Simulation summary

With transition-state theory on r2SCAN+rVV10, we obtain for MoF6 adsorbed on a full inhibitor layer of pyridine (bound by pyridine → C5H4N* + ½ H2; 4.5 per nm²) on clean (100) surface of TiN (1.78 nm² cell, gas at 10 Pa) (remark: not checked against measurements; each molecule is taken to wait as the bound ion; its electronic state is in doubt; the adsorbed precursor is ionized, so this holds only at about one per cell; with estimated vibrations) a log10(θ) at adsorption-desorption equilibrium for the intact molecule, 400 °C, reactions ignored of 0.0.
Calculations on MoCl5 adsorbed on a full inhibitor layer of methanesulfonic acid (bound by MeSO3H + NH2* → CH3SO3* + NH3; 3.4 per nm²), less one molecule per cell, on a-Si3N4 slab terminated by NH2 (4.3 nm⁻²) and NH (4.3 nm⁻²) (1.16 nm² cell, gas at 10 Pa) with transition-state theory on HSE06-D3(BJ)//r2SCAN+rVV10 (remark: not checked against measurements; one patch of a glass that a learned potential made; the slab has a lower form; with estimated vibrations) yield a log10(θ) at adsorption-desorption equilibrium for the intact molecule, 400 °C, reactions ignored of -5.9.
Calculations on Mo(C6H6)2 adsorbed on a full inhibitor layer of (dimethylamino)trimethylsilane (bound by SiMe3(NMe2) → SiC5H14N* + ½ H2; 2.0 per nm²) on bare W(110) (1.48 nm² cell, gas at 10 Pa) with transition-state theory on optB88-vdW//r2SCAN+rVV10 (remark: not checked against measurements; a structure isn't fully relaxed; it binds more strongly between the inhibitors; rates may be too high at low temperature; the adsorbed precursor has a lower state, perhaps behind a barrier; with estimated vibrations) yield a log10(θ) at adsorption-desorption equilibrium for the intact molecule, 250 °C, reactions ignored of -6.9.
Calculations on MoOCl4 adsorbed on (101)-oriented α-cristobalite SiO2 with single ≡Si–OH groups at a surface concentration of 4.9 nm⁻² (1.63 nm² cell, gas at 10 Pa) with transition-state theory on ωB97M-V//r2SCAN+rVV10 (remark: not checked against measurements) yield a log10(θ) at adsorption-desorption equilibrium for the intact molecule, 250 °C, reactions ignored of -4.9.
Calculations on HfI4 adsorbed on a full inhibitor layer of aniline (bound by aniline + OH* → C6H6N* + H2O; 4.2 per nm²), less one molecule per cell, on amorphous HfO2 with 6.7 OH per nm² (1.19 nm² cell, gas at 10 Pa) with transition-state theory on optB88-vdW//r2SCAN+rVV10 (remark: not checked against measurements; one patch of a glass that a learned potential made; with estimated vibrations) yield a log10(θ) at adsorption-desorption equilibrium for the intact molecule, 250 °C, reactions ignored of -6.5.
With transition-state theory on optB88-vdW//r2SCAN+rVV10, we obtain for bis(ethylbenzene)molybdenum adsorbed on a full inhibitor layer of acetylacetone (enol) (bound by Hacac → C5H7O2* + ½ H2; 3.3 per nm²), less one molecule per cell, on clean (110) facet of Mo (1.54 nm² cell, gas at 10 Pa) (remark: not checked against measurements; with estimated vibrations) a log10(θ) at adsorption-desorption equilibrium for the intact molecule, 250 °C, reactions ignored of -4.8.
Calculations on MoCl5 adsorbed on a full inhibitor layer of pyridine (bound by pyridine → pyridine*; 2.5 per nm²), less one molecule per cell, on clean (0001) facet of Ru (1.57 nm² cell, gas at 10 Pa) with transition-state theory on r2SCAN+rVV10 (remark: not checked against measurements; with estimated vibrations) yield a log10(θ) at adsorption-desorption equilibrium for the intact molecule, 400 °C, reactions ignored of 0.0.
Calculations on methylsilane adsorbed on Si(100)-2×1:H, with a single H on every dimer atom (1.18 nm² cell, gas at 10 Pa) with transition-state theory on r2SCAN+rVV10 (remark: not checked against measurements) yield a log10(θ) at adsorption-desorption equilibrium for the intact molecule, 250 °C, reactions ignored of -9.2.
Calculations on H2O adsorbed on a full inhibitor layer of acetylacetone (enol) (bound by Hacac + OH* → C5H7O2* + H2O; 3.1 per nm²) on amorphous Ta2O5 with 4.7 OH per nm² (1.27 nm² cell, gas at 10 Pa) with transition-state theory on r2SCAN+rVV10 (remark: this method missed its lab check on layers' densities and losses; one patch of a glass that a learned potential made; the slab has a lower form) yield a log10(θ) at adsorption-desorption equilibrium for the intact molecule, 250 °C, reactions ignored of -6.3.
Calculations on MoCl5 adsorbed on a full inhibitor layer of 3-hexyne (bound by hexyne + H* → C6H11*; 2.7 per nm²) on a-MoO3 with 4.1 OH/nm² (Mo native oxide model) (1.46 nm² cell, gas at 10 Pa) with transition-state theory on rev-vdW-DF2//r2SCAN+rVV10 (remark: not checked against measurements; one patch of a glass that a learned potential made; with estimated vibrations) yield a log10(θ) at adsorption-desorption equilibrium for the intact molecule, 400 °C, reactions ignored of -10.1.
Calculations on H2O adsorbed on a full inhibitor layer of butanethiol (bound by BuSH + OH* → C4H9S* + H2O; 5.6 per nm²) on Cu2O(100) with a bridging OH density of 5.6 nm⁻², as a model of the native oxide on Cu (1.43 nm² cell, gas at 10 Pa) with transition-state theory on HSE06-D3(BJ)//r2SCAN+rVV10 (remark: r2SCAN+rVV10 missed its lab check on layers' densities and losses) yield a log10(θ) at adsorption-desorption equilibrium for the intact molecule, 250 °C, reactions ignored of -8.2.
With transition-state theory on rev-vdW-DF2//r2SCAN+rVV10, we obtain for tetrakis(dimethylamido)hafnium adsorbed on a full inhibitor layer of butanethiol (bound by BuSH → C4H9S* + ½ H2; 6.1 per nm²) on clean (0001) facet of Co (1.47 nm² cell, gas at 10 Pa) (remark: not checked against measurements; with estimated vibrations) a log10(θ) at adsorption-desorption equilibrium for the intact molecule, 250 °C, reactions ignored of -12.0.
With transition-state theory on ωB97M-V//r2SCAN+rVV10, we obtain for 1,2-ethanedithiol adsorbed on amorphous Al2O3 with 7.2 OH per 100 Å² of surface (1.11 nm² cell, gas at 10 Pa) (remark: not checked against measurements; one patch of a glass that a learned potential made; the slab has a lower form) a log10(θ) at adsorption-desorption equilibrium for the intact molecule, 250 °C, reactions ignored of -5.3.
Calculations on tetrakis(ethylmethylamido)hafnium adsorbed on clean (100) facet of Cu (1.01 nm² cell, gas at 10 Pa) with transition-state theory on optB88-vdW//r2SCAN+rVV10 (remark: not checked against measurements; crowded by its periodic images) yield a log10(θ) at adsorption-desorption equilibrium for the intact molecule, 250 °C, reactions ignored of -1.8.
Calculations on MoO2Cl2 adsorbed on a full inhibitor layer of bis(dimethylamino)dimethylsilane (bound by SiMe2(NMe2)2 + H* → SiC4H12N* + C2H7N; 2.0 per nm²) on amorphous TiO2 with 4.1 OH per 100 Å² of surface (1.46 nm² cell, gas at 10 Pa) with transition-state theory on optB88-vdW//r2SCAN+rVV10 (remark: not checked against measurements; one patch of a glass that a learned potential made; with estimated vibrations) yield a log10(θ) at adsorption-desorption equilibrium for the intact molecule, 400 °C, reactions ignored of -4.2.
Calculations on H2 adsorbed on hydroxylated monoclinic ZrO2(-111), with 4.5 bridging OH per nm², carrying the product of O-H* + Ru(tmm)(CO)3 → O-Ru(CO)3(tmm·H)* (1.33 nm² cell, gas at 10 Pa) with transition-state theory on r2SCAN+rVV10 (remark: not checked against measurements) yield a log10(θ) at adsorption-desorption equilibrium for the intact molecule, 250 °C, reactions ignored of -8.1.
Calculations on tricarbonyl(trimethylenemethane)ruthenium adsorbed on bare Ir(111) (1.02 nm² cell, gas at 10 Pa) with transition-state theory on rev-vdW-DF2//r2SCAN+rVV10 (remark: this method missed its lab check on desorption; the adsorbed molecule has a nearly broken bond) yield a log10(θ) at adsorption-desorption equilibrium for the intact molecule, 250 °C, reactions ignored of 0.0.